Simulation summary

the gas-phase dissociative ionization e⁻ + InMe2F → InMe2 + F⁺ + 2 e⁻; B2GP-PLYP-D3(BJ)//ωB97X-D3(BJ) (remark: not checked against measurements); thermochemical threshold energy at 0 K: 22.55 eV
amorphous InGaZnO4, O atom (bonded to 1 In and 2 Ga at 1.82 to 2.09 Å), defect-free, quenched sample 2; HSE06 on r2SCAN geometries (remark: such values missed their lab check; a learned potential made the glass); quadrupole coupling C_Q of ¹⁷O: 5.15 MHz
OH-covered β-Ga₂O₃(010) (terminal hydroxyl density 5.8 nm⁻², bridging hydroxyl density 5.8 nm⁻²), surface Ga atom (bonded to 5 O, and to O of the adsorbate; 1.8 Å below the adsorbate-free surface's top heavy atom) beside the adsorbed product of the step O-H* + MoO2Cl2 → O-MoO2Cl* + HCl, 0.73 nm⁻² coverage; r2SCAN ΔSCF on r2SCAN+rVV10 geometries (remark: its lab check passed, but had no case like this; its calibration, in a metal, may not carry over; the product may have lower forms); core-level Ga 2p3/2 binding energy (from the vacuum level of the adsorbate-free surface, calibrated to one measured line): 1122.51 eV
an adlayer of N(CH3)2 on N-terminated ε-TaN(10-11), 1.12 nm² cell; optB88-vdW//rev-vdW-DF2 (remark: not checked against measurements; a forced packing, past saturation); mean formation energy per adsorbate (6.3 per nm², against CH4(g), NH3(g) and H2(g)): 0.97 eV; mean formation energy per adsorbate (7.1 per nm², against CH4(g), NH3(g) and H2(g)): 1.46 eV
amorphous InGaZnO_x (In/Ga/Zn molar ratio 3/2/1), O atom (bonded to 4 In; 3.88 Å from the defect) at an O vacancy holding one H (charge -1; as H on metal; the missing O was bonded to 2 In and 2 Ga; nearest metals Ga at 2.0 Å, In at 2.1 Å, In at 2.2 Å, Ga at 2.2 Å and In at 3.5 Å); HSE06 on r2SCAN geometries (remark: such values missed their lab check; a learned potential made the glass; metals trap two of the electrons, and in HSE06 such forms are almost never as stable as charge +1); quadrupole coupling C_Q of ¹⁷O: 1.70 MHz
Mg at the Σ11 (332)[1-10] symmetric tilt grain boundary in bcc Mo, 1 solute atom per 0.93 nm²; r²SCAN (remark: only its sign was checked against measurements); Rice-Wang change in the work of separation per solute atom (negative if embrittling) (solute at its most stable site on either fracture surface): -1.55 eV; change in the work of separation per area (solute at its most stable site on either fracture surface): -0.27 J/m²
amorphous Al₂O₃ with 7.2 OH/nm², reaction O-H* + MoCl5 → O-MoCl4* + HCl at a full inhibitor layer of acetylacetone (enol) (bound by Hacac + OH* → C5H7O2* + H2O; 3.6 per nm²), less one molecule per cell,, lateral cell area 1.11 nm², under 10 Pa of gas; transition-state theory on rev-vdW-DF2//r2SCAN+rVV10 (remark: not checked against measurements; a product has no bond to the surface, and might desorb; a surface atom is drawn up, over an unknown barrier; from a constrained structure, not a true saddle; one patch of a glass that a learned potential made; the slab has a lower form; the top may be a constrained point on the way into the layer; with estimated vibrations); log10 of the reverse rate constant in s⁻¹ (400 °C): 0.3
H_i in a-In-Ga-O (In:Ga = 1:2), sample #7 (180 atoms), Fermi level at the CBM, relative to ½H₂; DD-PBE0 (remark: a learned potential made the glass; not checked against measurements); formation energy at the most stable site (charge +1): -0.44 eV; formation energy at the most stable site (charge -1, counting only the hydride at -1): 0.12 eV; formation energy at the most stable site (charge -1, as a hydroxyl beside two trapped electrons): -0.24 eV
gaseous ZrMeF3⁺, doublet, cation of: trifluoro(methyl)zirconium; ωB97X-D3(BJ); zero-point energy: 1.055 eV; lowest harmonic wavenumber: 51 cm-1; highest harmonic wavenumber: 3216 cm-1
clean (-111) surface of HfO₂ in the monoclinic phase, band of the Mo-O stretch of O bonded to two Hf and Mo (one mode per cell) at the reacting site after the step MoO2Cl2 → MoO2Cl* + Cl*, cell area 1.3 nm²; rev-vdW-DF2 (remark: the product may have lower forms); mean length of the stretching bonds: 1.855 Å
gas-phase reaction AsH2(iBu) → AsH + isobutane; ωB97M(2)//PBE0-D3(BJ) (remark: not checked against measurements; the products need a change of spin); activation enthalpy at 298 K (one step): 199.5 kJ/mol
amorphous SiO₂ capped with amorphous Al₂O₃, O atom (bonded to 2 Si at 1.55 to 1.68 Å with an angle of 146°; 2.4 Å from the defect's centre; 6.4 Å into the amorphous SiO2 from the interface) at an O vacancy (charge +2; 5.9 Å into the amorphous SiO2 from the interface) in a stack; r2SCAN ΔSCF on HSE06 geometries (remark: atoms' shifts narrowly missed their lab check; one small model of the interface; a final state kept from drawing electrons into an empty level; includes this model's interface dipole); core-level O 1s binding-energy shift (relative to the mean line inside the amorphous Al2O3 without the defect): 3.95 eV
amorphous InGaZnO_x (In/Ga/Zn molar ratio 1/4/1), Ga atom (bonded to 4 O; 3.34 Å from the defect) at an O vacancy (charge +2; the missing O was bonded to 1 In and 2 Ga; nearest metals Ga at 2.4 Å, In at 2.5 Å, Ga at 2.9 Å, Ga at 2.9 Å and Ga at 3.3 Å); LAK on r2SCAN geometries (remark: such values missed their lab check; a learned potential made the glass; the sign means little, as η is near 1); quadrupole coupling C_Q of ⁷¹Ga: -18.1 MHz
monoclinic ZrO₂ [P2₁/c, monoclinic], Fe substituting for Zr, charge +2, spin 3, about C1 symmetry, nucleus: Zr with 7 O at 2.04 to 2.28 Å, 3.13 Å from the atom with the most spin; PBEsol on HSE06 geometries (remark: hardly checked against measurements for such a metal; not a gapped ground state in this method; the isotropic part is numerically unsure by about 3 MHz; the isotropic part lacks core polarization); isotropic ⁹¹Zr hyperfine coupling a: -2.62 MHz
clean W(110) single-crystal surface, ordered monolayer of the alcohol C18H38O (R-OH → RO* + ½ H2, R = octadecyl), 3.54 molecules/nm², 1 per cell; rev-vdW-DF2 (remark: this kind of calculation missed its lab check; such changes were mostly too negative); change in work function on coating: -1.96 eV
gas-phase dissociative electron attachment e⁻ + RuCpH(CO)2 → RuH(CO)2 + Cp⁻; PBE0-D3(BJ)//ωB97X-D3(BJ) (remark: not checked against measurements); thermochemical threshold energy at 0 K: 2.75 eV
amorphous InGaZnO_x (In/Ga/Zn molar ratio 4/1/1), O atom (bonded to 1 In, 1 Ga and 1 Zn; 3.00 Å from the defect) at interstitial H (charge -1; as H on metal; nearest metals Zn at 1.7 Å, Ga at 1.7 Å, Zn at 2.3 Å, Zn at 2.7 Å and Ga at 3.1 Å); HSE06 on r2SCAN geometries (remark: such values missed their lab check; a learned potential made the glass; usually not the lowest form at this charge); quadrupole coupling C_Q of ¹⁷O: 4.98 MHz
amorphous InGaZnO_x (In/Ga/Zn molar ratio 3/1/1), Zn atom (bonded to 5 O at 1.94 to 2.32 Å), sample 3, generated by quenching, no defect introduced; LAK on r2SCAN geometries (remark: such values missed their lab check; a learned potential made the glass); quadrupole coupling C_Q of ⁶⁷Zn: -11.0 MHz
Pca2₁ Hf₀.₅Zr₀.₅O₂ with 3.12% Mg on cation sites, compensated by vacancies on 1.56% of O sites, ε = -3% (biaxial), (001) film, Zr₁₆Hf₁₅MgO₆₃ SQS supercell, uniform P reversal along the tetragonal-mediated path; r²SCAN (remark: the same calculation in r2SCAN+rVV10 missed its lab check; real films switch at far lower fields); intrinsic coercive field from the path's steepest slope (forward): 12.1 MV/cm; intrinsic coercive field from the path's steepest slope (backward): 10.9 MV/cm
uncovered (111) face of rhodium, surface Rh atom (bonded to 9 Rh, and to O of the adsorbate; 0.1 Å above the adsorbate-free surface's top heavy atom; one of 4 alike) beside reacted RuO4 (split into O3Ru (on Rh) and O (on Rh)), 1.01 nm⁻² coverage; PBEsol ΔSCF on r2SCAN+rVV10 geometries (remark: its lab check passed, but had no case like this; other products may be lower); core-level Rh 3d5/2 binding energy (from the Fermi level, calibrated to one measured line): 307.16 eV; core-level Rh 3d5/2 binding-energy shift (relative to the substrate's own line): -0.05 eV
clean Si(001)-2×1, with one P atom just under the site, reaction SiH2Cl2(g) → SiHCl2* + H* (dissociative adsorption) at the two atoms of one dimer (bare Si and bare Si), 2.36 nm² cell; transition-state theory on HSE06-D3(BJ)//r2SCAN+rVV10 (remark: r2SCAN+rVV10 missed its lab check on barriers; its electronic state is in doubt); log10 of the rate constant of crossing the barrier in s⁻¹ (from the adsorbed state, 800 °C): 11.1; log10 of the rate constant of crossing the barrier in s⁻¹ (from the adsorbed state, 1000 °C): 11.2
GaN [P6₃mc, hexagonal], ordered Al-for-Ga substitution (1 per 6 Ga sites), wurtzite, charge-neutral Ga₅AlN₆ supercell, space group P31m, uniaxial tension along [0001], other stress components relaxed; RPBE (remark: not checked against measurements; earlier instabilities weren't tested); ideal tensile strength (first peak of the true stress): 27.5 GPa; engineering tensile strain at the peak stress: 12.5 %; change in the ideal tensile strength from the pure host's: 5.2 %
SiBr₂CH₃(a) → CH₃(a) + SiBr₂(a) at the Si-terminated MoSi₂(112) surface, tetragonal polymorph; harmonic transition-state theory on optB88-vdW//rev-vdW-DF2 (remark: the same calculation in rev-vdW-DF2 missed its lab check on barriers); log10 of the forward rate constant in s⁻¹ (200 °C): -5.7; log10 of the forward rate constant in s⁻¹ (300 °C): -2.4; log10 of the forward rate constant in s⁻¹ (400 °C): -0.2; log10 of the backward rate constant in s⁻¹ (300 °C, per site at unit coverages): -3.5
dimerized Si(100)-(2×1), θ(H) = 1 ML, one H on every dimer atom, reaction Si-H* + MoO2Cl2 → Si-MoO2Cl* + HCl (ligand exchange on a hydrogen-ended surface), 1.18 nm² surface cell; transition-state theory on RPBE//r2SCAN+rVV10 (remark: not checked against measurements); log10 of the rate of crossing the barrier in s⁻¹ (from the gas at 1 Torr, per free site, 100 °C): -24.2; log10 of the rate of crossing the barrier in s⁻¹ (from the gas at 1 Torr, per free site, 200 °C): -18.9; log10 of the rate of crossing the barrier in s⁻¹ (from the gas at 1 Torr, per free site, 300 °C): -15.3; log10 of the rate of crossing the barrier in s⁻¹ (from the gas at 1 Torr, per free site, 400 °C): -12.8
SiH₂ on α-cristobalite SiO₂(101) with 2.4 trimethylsiloxy and 2.4 OH groups per nm², coverage 0.61 per nm², reacted: SiCH5 (with CH3 from the surface, on Si); rev-vdW-DF2//r2SCAN+rVV10 (remark: not checked against measurements; one of several forms of this termination; other products may be lower); reactive adsorption energy from the gas (negative if exothermic): -2.46 eV
4H-SiC, Be substituting for C, k configuration on the C sublattice, M(q = +4) = 0 μ_B, M(q = +3) = 1 μ_B; HSE (remark: it has rearranged away from the named sites; an unsure charge correction; such values missed their lab check); emission width at 0 K (electron capture at charge +4): 0.34 eV
3C-GaP, O substituting for P, charge +1, atom: Ga with 1 O at 2.02 Å and 3 P at 2.36 to 2.40 Å, 2.0 Å from the defect; HSE06 ΔSCF on r2SCAN geometries (remark: such values missed their lab check, which had only other elements); core-level Ga 2p binding-energy shift (relative to the perfect crystal): 0.71 eV
Si₂N₂O [Cmc2₁, orthorhombic], B substituting for Si, charge -1, C1 symmetry, local vibrational mode: the 2nd highest of 3, mostly of atoms other than the defect's B, in a phonon gap; r²SCAN (remark: its lab check passed, but had no case like this); harmonic wavenumber: 829 cm-1; harmonic wavenumber (¹⁰B in place of ¹¹B at the defect's B): 835 cm-1
gas-phase reaction IrCp(CO)(OH2) → IrCp(CO) + H2O; a collision-limit estimate on ωB97M-V//PBE0-D3(BJ) (remark: not checked against measurements; a ground state's spin is unsure); log10 of an upper bound on the high-pressure rate constant in s⁻¹ (200 °C): 9.2; log10 of an upper bound on the high-pressure rate constant in s⁻¹ (300 °C): 10.6; log10 of an upper bound on the high-pressure rate constant in s⁻¹ (400 °C): 11.7
organosilicate glass (SiCOH) with one methyl group to three Si (modelled as Si30C10O55H30), one H2O molecule, at one cell's bottleneck, centred 0.85 Å from the nearest atom of the undisturbed glass, closest contact H to O 1.95 Å, at the transition state; r2SCAN+rVV10 (remark: the glass is a bond-switching model; a lower path may be missing); harmonic wavenumber of the guest with the glass held still (highest mode): 3840 cm-1; harmonic wavenumber of the guest with the glass held still (2nd highest mode): 3720 cm-1; harmonic wavenumber of the guest with the glass held still (3rd highest mode): 1630 cm-1; harmonic wavenumber of the guest with the glass held still (4th highest mode): 440 cm-1; harmonic wavenumber of the guest with the glass held still (5th highest mode): 360 cm-1; harmonic wavenumber of the guest with the glass held still (6th highest mode): 220 cm-1
clean (0001) facet of Ru, reaction Ru(dmpd)2 → C14H21Ru* + H* (by C-H scission; Ru(dmpd)2 = bis(2,4-dimethylpentadienyl)ruthenium) at a full inhibitor layer of bis(dimethylamino)dimethylsilane (bound by SiMe2(NMe2)2 → SiC6H17N2* + ½ H2; 1.9 per nm²), less one molecule per cell,, 1.57 nm² supercell; r2SCAN+rVV10 (remark: a spectator ligand has slipped on or left its metal; an unconfirmed saddle; the inhibitors move aside, over an unknown barrier); Bader charge of the reacting Ru atom at the transition state: 0.13 e; Bader charge of the reacting C atom at the transition state: -0.31 e; Bader charge of the reacting H atom at the transition state: -0.07 e
gas-phase oxidative addition Pt(acac)2 + H2 → PtH2(acac)2, acac: acetylacetonate; PBE0-D3(BJ)//ωB97X-D3(BJ) (remark: the same calculation in ωB97M-V missed its lab check on transition metals' reaction enthalpies); reaction enthalpy at 298 K: 3.2 kJ/mol